PBE+D3(BJ) run on tetragonal TaTiYKO6 [P4mm] finished: theoretical band gap = 0.0 eV
HSEsol run on monoclinic GaAuBr4 [C2/m] finished: theoretical band gap = 2.6 eV
RPBE run on ferruccite (NaBF4) finished: theoretical band gap = 7.9 eV
LAK run on half-Heusler SnNiHf [F-43m] finished: theoretical band gap = 0.6 eV [measured: band gap 0.22 eV (half-Heusler, approximate, undoped)]
HSE06@PBE run on cubic NbNaO3 finished: theoretical band gap = 3.5 eV [measured: band gap 3.29 eV (cubic perovskite)]
GGA-PBEsol run on G-phase Al16Co7Zr6, uniaxially strained by +1% along [001] finished: theoretical band gap = 0.0 eV
HSE06 hybrid DFT run on HgCdBr4, sheet, in the unit cell of CdHgCl4 finished: theoretical band gap = 3.3 eV
HSE06 hybrid DFT run on Sn2SiGe7C10 [C2], +0.75% shear strain between [100] and [001] finished: theoretical band gap = 2.2 eV